Computed values

tetragonal Cu2MnHfS4 (I-42m, #121) (biaxial ε∥ = +1%, (010) plane) was studied in r2SCAN, where its hole effective mass (harmonic mean over directions) equals 1.472 mₑ, its largest on-site spin moment equals 4.293 μ_B, its E_strained − E_unstrained equals 1.368 meV per atom and its mean in-plane normal stress in the tension-positive convention equals 1.088 GPa. triclinic C12H18Cd2Cl4N6Te2 (P-1, #2) was studied in HSE06+D3(BJ) (remark: doubtful), where its hole effective mass (harmonic mean over directions) equals 1.423 mₑ. Within vdW-DF-C09, tetragonal AgYF4 (P4/mmm, #123) (with the lattice vectors of AgSbF4) (remark: doubtful) is found to have a hole effective mass (harmonic mean over directions) of 7.297 mₑ. N (P42/mnm) (at 4 GPa) was studied in LDA, where its hole effective mass (harmonic mean over directions) equals 3.651 mₑ.